Simulation summary

Crystal  Symmetry  System  Functional  Result
CoPtCuAl3  Pmm2  -  PET-OMat-S (machine-learned potential)  frequency of the lowest Γ-point optical mode (negative values denote imaginary frequencies) -107.5 cm-1
trigonal BiSnCsBr6  P312  -  PET-OMat-S (machine-learned potential)  B_0 9 GPa
cubic InRu2Ta  Fm-3m  applied [110]–[001] shear of +6.75%  PBEsol+DMFT  computed E_g 0.0 eV
tetragonal ordered Ba0.5Ca0.5Te  P4/mmm  -  GGA-PBEsol  enthalpy of formation -1.6 eV/atom
orthorhombic InRuMg  Amm2  (001) biaxial strain, ε = -1.2%  GGA-PBEsol  strain energy per atom 3.626 meV atom⁻¹; average in-plane stress (σ_xx + σ_yy)/2 (tensile > 0) -2.885 GPa
Li2Bi2O2SSe  P4mm  -  SevenNet-l3i5+D3(BJ) (machine-learned potential)  enthalpy of formation -1.2 eV/atom
rhombohedral Ge4P5N3  R3  -  PET-OMat-S (machine-learned potential)  elastic stiffness coefficient c11 115.7 GPa; elastic stiffness coefficient c12 42.73 GPa; elastic stiffness coefficient c13 39.91 GPa; elastic stiffness coefficient c33 117.3 GPa; elastic stiffness coefficient c44 11.90 GPa
tetragonal Pb2RuLiO6  I4/m  -  r2SCAN+rVV10  electronic density of states near the Fermi level (within about 0.2 eV) 0.346 states/eV per atom